NbCoIrZn [F-43m], (111) face, Zn termination above Ir and, on the other side, Co termination above Nb by r²SCAN => mean surface energy γ 2.51 J/m², mean tensile surface stress averaged over in-plane directions 0.3 N/m
A15 Nb<sub>3</sub>Ga [Pm-3n], (100) face, half a plane of Nb termination above Nb<sub>2</sub>Ga by r²SCAN => mean surface energy γ 2.16 J/m², mean tensile surface stress averaged over in-plane directions 2.6 N/m
TaNb<sub>2</sub>Mo<sub>3</sub> [P4/mmm], (001) face, Mo termination above Ta and, on the other side, Nb termination above Mo and Nb by r²SCAN => mean surface energy γ 3.41 J/m², mean tensile surface stress averaged over in-plane directions 1.8 N/m
Ca<sub>4</sub>PtZn<sub>3</sub> [Pmm2], (010) face, Ca<sub>2</sub>PtZn termination above Ca<sub>2</sub>Zn<sub>2</sub> and, on the other side, Ca<sub>2</sub>Zn<sub>2</sub> termination above Ca<sub>2</sub>PtZn by r²SCAN => mean surface energy γ 0.80 J/m², mean tensile surface stress averaged over in-plane directions 0.5 N/m
Ti<sub>3</sub>InN [Pm-3m], (100) face, Ti<sub>2</sub>N termination above TiIn and, on the other side, TiIn termination above Ti<sub>2</sub>N by r²SCAN => mean surface energy γ 1.77 J/m², mean tensile surface stress averaged over in-plane directions 3.5 N/m
CoZr<sub>2</sub>S<sub>4</sub> [Cm], (100) face, Co termination above Co and 4 S and, on the other side, 4 S termination above 4 Zr, 4 S and Co by r²SCAN => mean surface energy γ 0.32 J/m², mean tensile surface stress averaged over in-plane directions -0.2 N/m
Ti<sub>4</sub>In<sub>3</sub>Al [P4/mmm], (100) face, In<sub>2</sub>Al (out of In<sub>3</sub>Al) termination above 4 Ti and, on the other side, In (out of In<sub>3</sub>Al) termination above 4 Ti by r²SCAN => mean surface energy γ 1.57 J/m², mean tensile surface stress averaged over in-plane directions 0.6 N/m
Bi<sub>2</sub>Ge<sub>3</sub>Te<sub>6</sub> [R3m], (01-18) face, Te termination above Bi, Te, Bi, Te, Ge and Te and, on the other side, Ge termination above Te by r2SCAN+rVV10 => mean surface energy γ 0.42 J/m², mean tensile surface stress averaged over in-plane directions 0.5 N/m
Mn2CoAl [F-43m], (111) surface, ending in half a plane of Mn over Al and, on the other side, ending in half a plane of Mn over Mn and Co by r²SCAN => mean surface energy γ 2.42 J/m², mean tensile surface stress averaged over in-plane directions 1.8 N/m
Fe4AgAl5 [P4/mmm], (001) surface, ending in Ag over Al and, on the other side, ending in Al over Fe and Al by r²SCAN => mean surface energy γ 1.08 J/m², mean tensile surface stress averaged over in-plane directions 2.0 N/m
LaZn<sub>2</sub>AlGe [P4/nmm], (001) face, half a plane of La termination above Zn and, on the other side, half a plane of La termination above Ge by r²SCAN => mean surface energy γ 1.30 J/m², mean tensile surface stress averaged over in-plane directions 0.9 N/m
Ti<sub>6</sub>AlSi [P-6m2], (10-11) face, 2 Ti termination above 2 Ti and TiSi and, on the other side, TiAl termination above TiSi by r²SCAN => mean surface energy γ 2.25 J/m², mean tensile surface stress averaged over in-plane directions 2.6 N/m
BaZnBi2 [I4/mmm], (001) surface, ending in half a plane of Ba over Bi and, on the other side, ending in half a plane of Ba over 2 Bi by r2SCAN+rVV10 => mean surface energy γ 0.73 J/m², mean tensile surface stress averaged over in-plane directions 0.1 N/m
La<sub>2</sub>Rh<sub>2</sub>Ga [Cmce], (001) face, Ga termination above La and, on the other side, La termination above 2 Rh by r²SCAN => mean surface energy γ 1.24 J/m², mean tensile surface stress averaged over in-plane directions 2.0 N/m
TiCrAl<sub>6</sub> [P4/mmm], (001) face, 2 Al termination above CrAl and, on the other side, TiAl termination above 2 Al by r²SCAN => mean surface energy γ 1.95 J/m², mean tensile surface stress averaged over in-plane directions -0.1 N/m
anti-Th3P4-type Pr<sub>4</sub>Bi<sub>3</sub>, (100) face, Bi termination above 2 Pr and, on the other side, 2 Pr termination above 2 Bi by r2SCAN+rVV10 => mean surface energy γ 0.97 J/m², mean tensile surface stress averaged over in-plane directions 0.3 N/m
Y4Pd3Si [Pmm2], (001) surface, ending in Y over Si and, on the other side, ending in Y over Pd, Pd, Y, Y and Pd by r²SCAN => mean surface energy γ 0.96 J/m², mean tensile surface stress averaged over in-plane directions 1.1 N/m
EuHg [Pm-3m], (100) surface, ending in Hg over Eu and, on the other side, ending in Eu over Hg by r²SCAN => mean surface energy γ 0.86 J/m², mean tensile surface stress averaged over in-plane directions 0.2 N/m
Sc<sub>7</sub>Ge<sub>2</sub>Te<sub>2</sub> [Imm2], (010) face, Sc termination above Sc and Sc and, on the other side, ScTe<sub>2</sub> termination above Sc by r²SCAN => mean surface energy γ 0.82 J/m², mean tensile surface stress averaged over in-plane directions 0.9 N/m
inverse Heusler Mn2RhGa [F-43m], (100) surface, ending in MnGa over MnRh and, on the other side, ending in MnRh over MnGa by r²SCAN => mean surface energy γ 1.76 J/m², mean tensile surface stress averaged over in-plane directions 2.8 N/m
La<sub>2</sub>MgPt<sub>2</sub>Zn<sub>3</sub> [Cm], (001) face, half a plane of Zn termination above LaPt and, on the other side, half a plane of Zn termination above Mg by r²SCAN => mean surface energy γ 1.09 J/m², mean tensile surface stress averaged over in-plane directions 0.7 N/m
Ho<sub>2</sub>CuGe<sub>6</sub> [Amm2], (011) face, half a plane of Ge termination above Ge and Ge and, on the other side, half a plane of Ge termination above Ho, Ge and Ge by r²SCAN => mean surface energy γ 0.93 J/m², mean tensile surface stress averaged over in-plane directions 1.1 N/m
Mg<sub>2</sub>B<sub>24</sub>C [P-4n2], (110) face, B termination above Mg and, on the other side, 2 B termination above 2 B and 2 B by r²SCAN => mean surface energy γ 3.09 J/m², E − E<sub>VBM</sub> of occupied surface states 0.73 eV, bulk CBM minus lowest unoccupied surface-state energy 1.38 eV, mean tensile surface stress averaged over in-plane directions 0.2 N/m
HoRh2Ge2 [I4/mmm], (001) surface, ending in Ho over Ge and, on the other side, ending in Ge over 2 Rh by r²SCAN => mean surface energy γ 1.27 J/m², mean tensile surface stress averaged over in-plane directions -0.2 N/m
Rh₃RuLa₂P₄ [P4̄m2], (100) facet, LaRuRhP₂ termination above LaRh₂P₂ and, on the other side, LaRh₂P₂ termination above LaRuRhP₂ by r²SCAN => mean surface energy γ 1.19 J/m², mean tensile surface stress averaged over in-plane directions 2.1 N/m
Ti15TaO32 [P-4m2], (201) surface, ending in 8 O over Ti7Ta and, on the other side, ending in 8 O over 8 Ti by r2SCAN+U => mean surface energy γ 0.84 J/m², mean tensile surface stress averaged over in-plane directions 2.1 N/m
CaIr<sub>2</sub>Ge<sub>2</sub> [I4/mmm], (001) face, Ca termination above Ge and, on the other side, Ge termination above 2 Ir by r²SCAN => mean surface energy γ 1.04 J/m², mean tensile surface stress averaged over in-plane directions 0.4 N/m
CaB4 [P4/mbm], (110) surface, ending in Ca2B2 over B and, on the other side, ending in B over 2 B by r²SCAN => mean surface energy γ 2.25 J/m², mean tensile surface stress averaged over in-plane directions -0.2 N/m
CuIn<sub>5</sub>S<sub>8</sub> [F-43m], (100) face, half a plane of Cu termination above 2 S by r²SCAN => mean surface energy γ 0.31 J/m², mean tensile surface stress averaged over in-plane directions 0.9 N/m
BaZn(BO<sub>3</sub>)F [P-6], (11-20) face, O termination above O and BaZnBF and, on the other side, O termination above BaZnBF by r²SCAN => mean surface energy γ 1.09 J/m², E − E<sub>VBM</sub> of occupied surface states 0.81 eV, bulk CBM minus lowest unoccupied surface-state energy 0.18 eV, mean tensile surface stress averaged over in-plane directions 0.3 N/m
Mg<sub>2</sub>HgTe<sub>3</sub> [Cc], (110) face, Hg termination above Te and Mg and, on the other side, Te termination above Hg, Te and Mg by r2SCAN+rVV10 => mean surface energy γ 0.52 J/m², mean tensile surface stress averaged over in-plane directions 0.0 N/m
YCr2Al20 [Fd-3m], (111) surface, ending in 3 Al over CrAl3 and, on the other side, ending in Y over 3 Al by r²SCAN => mean surface energy γ 1.04 J/m², mean tensile surface stress averaged over in-plane directions 2.4 N/m